Simulation summary

r2SCAN+rVV10 predicts that Ni(Pt)^0 in Ni3PdPtFe3 [P4mm] (32-atom cell, from the pure elements) has an E_form of 0.72 eV. PET-OMat-S (machine-learned potential) gives the (010) surface of YMoN3 [P21/m] (3.6 Å film) a specific surface energy of 0.93 J m⁻². MACE-MPA-0 (machine-learned potential) predicts that RuTa8 [I4/mmm] (remark: without LO-TO splitting) has a top zone-centre optical mode of 166 1/cm. HSEsol predicts that tantalum disulfide [R-3m] has a D(E) averaged from about 0.4 eV below to about 0.4 eV above EF of 0.379 states/eV per atom. r2SCAN gives Hf(Sn) in NiAs-type SnPt [P63/mmc] (1 in 16) a D(E) averaged from about 0.4 eV below to about 0.4 eV above EF of 0.333 states/eV per atom. HSE06 predicts that the (100) surface plane of Mo3Nb2Ti [Cmm2] (9.5 Å film) (remark: doubtful: it includes the strain energy of another functional's geometry) has a specific surface energy of 2.96 J m⁻². HSE06 predicts that Mn4Al3Zn [I4/mmm] has a D(E) averaged from about 0.4 eV below to about 0.4 eV above EF of 0.330 states/eV per atom, a spin polarization P close to the Fermi level of -35.38 % and a maximum atom-resolved spin moment of 4.139 μ_B. r2SCAN predicts that ordered Cu2ZnSnSe1.5S0.5Te2 [Cm] has a density of 5.732 g/cc, an average nearest-neighbour interatomic distance of 2.456 Å, a cell parameter a of 11.74 Å, a cell length b of 8.376 Å, a c-axis length of 8.259 Å and a lattice parameter β (conventional cell) of 90.04 degrees.